First-principles data

[PBEsol] Si5C3 (R3m), -2% uniaxial strain along [0001] (remark: without LO-TO splitting): highest Γ-point phonon frequency = 858 cm-1
[HSE06] TiRuAl2 (F-43m, cubic): calculated minimum direct energy gap = 0.857 eV